KLiCu2Br4 (I222); HSE06; average electron effective mass: 0.47 m0
RbAgTe (P4/nmm, #129); PET-OMAD-S (machine-learned potential); average volume per atom: 31.5 A^3/atom
TeSe2 (C2, #5), under uniaxial strain of -2% in the [010] direction; rVV10 (remark: doubtful: it relaxed to a cell whose proportions differ from the given one's by over 8%); wavenumber of the lowest-lying optical phonon at the Brillouin zone centre (negative if imaginary): 94.43 1/cm
Al3P2As (C222, #21); HISS; calculated electronic band gap: 2.35 eV
Ti2MoAl3 (Cmmm, #65); r2SCAN; calculated density: 4.838 g/cc; average nearest-neighbor distance: 2.700 Å; lattice parameter a: 4.061 Å; b-axis length: 10.94 Å; c-axis length: 4.212 Å; mean Mo-site bond distance (CN = 12): 2.795 Å
Mg3ZnSTe3 (Pmm2, #25); PBEsol; reciprocal of the direction-averaged inverse hole effective mass: 0.481 m0; GH: 15.21 GPa; E_VRH: 40.89 GPa; highest Γ-point phonon frequency of the simulation cell: 324.0 1/cm; ΔE_mix vs. Pmm2 Mg4STe3 and Pmm2 Zn4STe3: -12.81 meV per atom; Poisson's ratio from the Hill-averaged bulk and shear moduli: 0.344
LaAg2Al2 (I4/mmm), +1.5% biaxial strain in the (110) plane; r2SCAN; calculated electronic band gap: 0.00 eV
HfNiCuIn (F-43m, #216); rSCAN; density of states within about 0.2 eV of the Fermi energy: 0.392 states/eV per atom; Fermi velocity averaged over the Fermi surface: 4.601 10⁵ m/s